- Cd₇Se₆Te (#160): MACE-MPA-0 (machine-learned potential) lowest zone-center optical phonon frequency (negative if imaginary) 17.41 cm-1